Computed values

At the DFT (r2SCAN) level, a neutral Mo vacancy in NbW3MoC5 (P3m1) (40-atom cell) shows a DOS near E$_F$ (about ±0.4 eV) of 0.287 states/eV per atom.
At the hybrid DFT (HSE06) level, an Y atom occupying a Mg lattice site ($\mathrm{Y_{Mg}}$) in antifluorite magnesium methanide (1 in 32) (remark: doubtful: a missing or small moment may come from starting with too little spin, or none) shows a calculated widest band gap in the vicinity of the Fermi level of 1.399 eV, a total spin moment m$_s$ of the cell of 0.000 μB and a largest on-site spin moment of 0.000 μB.
At the vdW-DF level, a Br atom occupying a Te lattice site ($\mathrm{Br_{Te}}$) (site 3 of 3) in La$_6$GeTe$_5$ (#12) (1 in 15) (remark: doubtful: it includes the strain energy of another functional's geometry) shows a substitutional energy of -0.06 eV.
According to GAM, Ag$_6$ZnO$_8$ (#225) has a DOS near E$_F$ (about ±0.4 eV) of 0.509 states/eV per atom.